With r²SCAN+rVV10, we obtain for Rb2Ce2NpS6 in C2/m a mean atomic volume of 31 Å3/atom.